## gaseous MoO2(OH)2, name: dihydroxodioxomolybdenum
ωB97X-D3(BJ) results
Hirshfeld charge on the Mo atom: 1.02 e
Hirshfeld charge on each lone O on the central Mo: -0.36 e
Hirshfeld charge on each hydroxo ligand: -0.15 e

## gaseous MoCp(CO)3⁺, singlet, cation of: tricarbonyl(cyclopentadienyl)molybdenum
ωB97X-D3(BJ) results
Hirshfeld charge on the Mo atom: 0.49 e
Hirshfeld charge on the cyclopentadienyl ligand: 0.29 e
least positive Hirshfeld charge on one carbonyl ligand: 0.05 e
most positive Hirshfeld charge on one carbonyl ligand: 0.08 e

## gaseous Mo(CO)3(PH3)⁺, doublet, cation of: tricarbonyl(phosphine)molybdenum
ωB97X-D3(BJ) results
Hirshfeld charge on the Mo atom: 0.54 e
least positive Hirshfeld charge on one carbonyl ligand: 0.01 e
most positive Hirshfeld charge on one carbonyl ligand: 0.10 e
Hirshfeld charge on the phosphine ligand: 0.35 e
Hirshfeld spin population on the Mo atom: 0.75
lowest Hirshfeld spin population on one carbonyl ligand: 0.06

## gaseous Mo(EtCp)2H2⁻, doublet, anion of: bis(ethylcyclopentadienyl)dihydridomolybdenum
ωB97X-D3(BJ) results
remark: the ion is at best metastable
Hirshfeld charge on the Mo atom: 0.33 e
Hirshfeld charge on each ethylcyclopentadienyl ligand: -0.51 e
Hirshfeld charge on each lone H on the central Mo: -0.15 e
Hirshfeld spin population on the Mo atom: 0.67
lowest Hirshfeld spin population on one ethylcyclopentadienyl ligand: 0.13
highest Hirshfeld spin population on one ethylcyclopentadienyl ligand: 0.20

## gaseous Mo(PhEt)(CO)⁻, doublet, anion of: carbonyl(ethylbenzene)molybdenum
ωB97X-D3(BJ) results
Hirshfeld charge on the Mo atom: 0.26 e
Hirshfeld charge on the ethylbenzene ligand: -0.80 e
Hirshfeld charge on the carbonyl ligand: -0.46 e
Hirshfeld spin population on the Mo atom: 0.52
Hirshfeld spin population on the ethylbenzene ligand: 0.06
Hirshfeld spin population on the carbonyl ligand: 0.43

## gaseous Mo(PMe3)2⁺, sextet, cation of: bis(trimethylphosphine)molybdenum
ωB97X-D3(BJ) results
Hirshfeld charge on the Mo atom: 0.26 e
Hirshfeld charge on each trimethylphosphine ligand: 0.37 e
Hirshfeld spin population on the Mo atom: 4.64
Hirshfeld spin population on each trimethylphosphine ligand: 0.18

## gaseous MoMeF3⁻, quartet, anion of: trifluoro(methyl)molybdenum
ωB97X-D3(BJ) results
Hirshfeld charge on the Mo atom: 0.52 e
Hirshfeld charge on the methyl ligand: -0.31 e
least positive Hirshfeld charge on one F atom: -0.41 e
most positive Hirshfeld charge on one F atom: -0.40 e
Hirshfeld spin population on the Mo atom: 2.61
Hirshfeld spin population on the methyl ligand: 0.09

## gaseous Mo(EtCp)2H⁻, singlet, anion of: bis(ethylcyclopentadienyl)hydridomolybdenum
ωB97X-D3(BJ) results
Hirshfeld charge on the Mo atom: 0.28 e
Hirshfeld charge on each ethylcyclopentadienyl ligand: -0.58 e
Hirshfeld charge on the lone H on the central Mo: -0.12 e

## gaseous MoCl3(OEt)⁺, doublet, cation of: trichloro(ethoxo)molybdenum
ωB97X-D3(BJ) results
Hirshfeld charge on the Mo atom: 0.85 e
least positive Hirshfeld charge on one Cl atom: -0.01 e
most positive Hirshfeld charge on one Cl atom: 0.02 e
Hirshfeld charge on the ethoxo ligand: 0.16 e
Hirshfeld spin population on the Mo atom: 0.73
lowest Hirshfeld spin population on one Cl atom: 0.03

## gaseous MoF(NH2), name: amidofluoromolybdenum
ωB97X-D3(BJ) results
Hirshfeld charge on the Mo atom: 0.51 e
Hirshfeld charge on the F atom: -0.34 e
Hirshfeld charge on the amido ligand: -0.17 e
Hirshfeld spin population on the Mo atom: 3.82
Hirshfeld spin population on the F atom: 0.10
Hirshfeld spin population on the amido ligand: 0.09

## gaseous MoH⁻, quintet, anion of: molybdenum monohydride
ωB97X-D3(BJ) results
remark: a ground state's spin is unsure
Hirshfeld charge on the Mo atom: -0.75 e
Hirshfeld charge on the H atom: -0.25 e
Hirshfeld spin population on the Mo atom: 4.00
Hirshfeld spin population on the H atom: 0.00